- Sr2CuO2I2 [I4/mmm, No. 139]: r2SCAN+rVV10 magnetic moment 0.00 μB/atom